Within r2SCAN, the NiGe/InAlP2(001) metal-semiconductor junction is found to have a specific interfacial energy of 0.99 J/m2. Within r2SCAN, the AuGa2/InAs(001) metal-semiconductor junction is found to have a specific interfacial energy of 0.60 J/m2. Within r2SCAN, the Yb/GaSb(001) metal-semiconductor junction is found to have a specific interfacial energy of -2.79 J/m2. ErH2 on AlGaN2(0001) was studied in r2SCAN, where its specific interfacial energy equals 0.81 J/m2. the Co2Si/Si(001) metal-semiconductor junction, with segregated Au was studied in r2SCAN, where its specific interfacial energy equals 0.52 J/m2. Within r2SCAN, MoN on GaN(10-10) is found to have a specific interfacial energy of 1.04 J/m2. Within r2SCAN, Ca on InAlAs2(001) is found to have a specific interfacial energy of -2.67 J/m2. Within r2SCAN, Zr5Ge3 on InGaAs2(001) is found to have a specific interfacial energy of 0.17 J/m2. Within r2SCAN, the ZrSi2/AlGaAs2(001) metal-semiconductor junction is found to have a specific interfacial energy of 0.08 J/m2. Within r2SCAN, the PtSn4/SiGe(110) metal-semiconductor junction is found to have a specific interfacial energy of 0.56 J/m2. Within r2SCAN, the TiFe2/InAlAs2(110) metal-semiconductor junction is found to have a specific interfacial energy of 0.77 J/m2. the VSn2/GaN(000-1) metal-semiconductor junction was studied in r2SCAN, where its specific interfacial energy equals 1.30 J/m2. Within r2SCAN, YPb2 on Si(110) is found to have a specific interfacial energy of 0.36 J/m2. Within r2SCAN, PdSn4 on ZnSe(110) is found to have a specific interfacial energy of 0.65 J/m2. Within r2SCAN, the CuSe2/3C-SiC(001) metal-semiconductor junction is found to have a specific interfacial energy of 0.61 J/m2. HfGe2 on AlGaN2(000-1) was studied in r2SCAN, where its specific interfacial energy equals 0.70 J/m2. TiIr on GaN(10-10) was studied in r2SCAN, where its specific interfacial energy equals 0.65 J/m2. the YCo2/AlGaN2(0001) metal-semiconductor junction was studied in r2SCAN, where its specific interfacial energy equals -0.22 J/m2. Within r2SCAN, CrSi on 6H-SiC(000-1) is found to have a specific interfacial energy of 1.97 J/m2. the VRh/SiGe(001) metal-semiconductor junction was studied in r2SCAN, where its specific interfacial energy equals -0.04 J/m2. Within r2SCAN, the TiSi2/AlGaN2(000-1) metal-semiconductor junction is found to have a specific interfacial energy of 0.82 J/m2. Within r2SCAN, the IrSn2/InAlAs2(001) metal-semiconductor junction is found to have a specific interfacial energy of 0.90 J/m2. Within r2SCAN, the Au3Zn/In2AsP(001) metal-semiconductor junction is found to have a specific interfacial energy of 0.66 J/m2. Within r2SCAN, the Tm/AlN(000-1) metal-semiconductor junction is found to have a specific interfacial energy of 0.05 J/m2. the ScSi/AlGaSb2(001) metal-semiconductor junction was studied in r2SCAN, where its specific interfacial energy equals 0.17 J/m2. Within r2SCAN, the Mo3Si/AlGaN2(10-10) metal-semiconductor junction is found to have a specific interfacial energy of 2.17 J/m2. Within r2SCAN, the Ni/6H-SiC(000-1) metal-semiconductor junction is found to have a specific interfacial energy of 0.64 J/m2. Within r2SCAN, the Er3Si5/GaN(000-1) metal-semiconductor junction is found to have a specific interfacial energy of 0.11 J/m2. the NbN/AlN(0001) metal-semiconductor junction was studied in r2SCAN, where its specific interfacial energy equals 0.58 J/m2. Within r2SCAN, the MoN/AlN(000-1) metal-semiconductor junction is found to have a specific interfacial energy of 0.21 J/m2. Within r2SCAN, MoN on SiGe(001) is found to have a specific interfacial energy of 0.07 J/m2. the PtIn2/InP(001) metal-semiconductor junction was studied in r2SCAN, where its specific interfacial energy equals 0.89 J/m2.